First-principles data

hydroxylated (0001) surface of wurtzite ZnO with 5.6 bridging OH groups per nm², reaction O-H* + MoF6 → O-MoF5* + HF (with that O pulled off the surface in the product's settled form), cell footprint 1.08 nm², gas pressure set to 10 Pa by transition-state theory on HSE06-D3(BJ)//r2SCAN+rVV10 (remark: r2SCAN+rVV10 missed its lab check on sticking probabilities; the polar slab has an unscreened field; the saddle may be that of another motion) → log10 of the reverse rate constant in s⁻¹ at 250 °C 9.8, log10 of the reactive uptake coefficient at 250 °C 0.0
bare C54-TiSi2(001), H2O adsorbed on a full inhibitor layer of aniline (bound by aniline → C6H6N* + H*; 4.5 per nm²), 1.57 nm² cell by optB88-vdW//r2SCAN+rVV10 (remark: r2SCAN+rVV10 missed its lab check on layers' densities and losses; the slab has a lower form) → molecular adsorption energy (negative if bound) -0.80 eV
bare TiN(100) surface, Mo(CO)6 adsorbed on a full inhibitor layer of benzaldehyde (bound by benzaldehyde → benzaldehyde*; 2.2 per nm²), simulation cell cross-section 1.78 nm² by transition-state theory on optB88-vdW//r2SCAN+rVV10 (remark: not checked against measurements; its electronic state is in doubt; with estimated vibrations) → Arrhenius desorption activation energy of the intact molecule at 250 °C 0.86 eV, lg(k_des/s⁻¹), molecular desorption, T = 150 °C 8.6, lg(k_des/s⁻¹), molecular desorption, T = 250 °C 10.6, lg(k_des/s⁻¹), molecular desorption, T = 350 °C 11.9
amorphous MoO₃, OH coverage 4.1 nm⁻² (native MoOx model), reaction C6H11* + H2O → C6H12O + H* at a full inhibitor layer of 3-hexyne (bound by hexyne + H* → C6H11*; 2.7 per nm²), cell footprint 1.46 nm², gas pressure set to 10 Pa by transition-state theory on HSE06-D3(BJ)//r2SCAN+rVV10 (remark: r2SCAN+rVV10 missed its lab check on layers' densities and losses; a higher saddle may lie on the way; an unconfirmed saddle; one patch of a glass that a learned potential made; with estimated vibrations) → log10 of the rate constant from the adsorbed state in s⁻¹ at 250 °C -3.3
bare Cu(111) surface, dicobalt hexacarbonyl tert-butylacetylene adsorbed on a full inhibitor layer of aniline (bound by aniline → C6H6N* + ½ H2; 5.4 per nm²), less one molecule per cell,, simulation cell cross-section 1.48 nm² by transition-state theory on r2SCAN+rVV10 (remark: not checked against measurements; with estimated vibrations) → Arrhenius desorption activation energy of the intact molecule at 250 °C 0.68 eV, log10 of the attempt frequency for molecular desorption in s⁻¹ at 250 °C 18.9, lg(k_des/s⁻¹), molecular desorption, T = 150 °C 10.8, lg(k_des/s⁻¹), molecular desorption, T = 250 °C 12.3
NH₂-terminated α-cristobalite SiO₂(101) (4.9 NH₂/nm²), reaction N-H* + Hf(NEtMe)4 → N-Hf(NEtMe)3* + HNEtMe (Hf(NEtMe)4 = tetrakis(ethylmethylamido)hafnium), simulation cell cross-section 1.63 nm² by r2SCAN+rVV10 (remark: the slab has a lower form; the surface is metastable, as it has a lower form) → length of the new Hf-N bond in the product 2.06 Å
amorphous Si3N4 with 4.3 NH2 and 4.3 NH per nm², bis(ethylcyclopentadienyl)ruthenium adsorbed on a full inhibitor layer of octylphosphonic acid (bound by OctPO3H2 + NH2* → PC8H18O3* + NH3; 4.3 per nm²), 1.16 nm² cell by r2SCAN+rVV10 (remark: one patch of a glass that a learned potential made; the slab has a lower form) → shortest Ru–H distance between the molecule and an inhibitor (Ru in the molecule, H in the inhibitor) 3.09 Å, z(Ru, precursor) − z(top heavy atom, undisturbed layer) 1.9 Å, net molecular charge in the adsorbed state (Bader partitioning) 0.01 e
Ge(100)-(2×1) with two H per dimer, one on each dimer atom, reaction MoCl5 → MoCl4* + Cl*, cell footprint 1.28 nm², gas pressure set to 10 Pa by transition-state theory on optB88-vdW//r2SCAN+rVV10 (remark: r2SCAN+rVV10 missed its lab check on sticking probabilities; a lower path may exist; an electron probably moves on adsorption; the product can fall back, so it assumes a further step that takes 1 s; with estimated vibrations) → log10 of the net rate per site in s⁻¹ at 150 °C, ignoring competing reactions -1.0, log10 of the net rate per site in s⁻¹ at 250 °C, ignoring competing reactions -2.6, log10 of the net rate per site in s⁻¹ at 350 °C, ignoring competing reactions -4.3, log10 of the net rate per site in s⁻¹ at 450 °C, ignoring competing reactions -5.5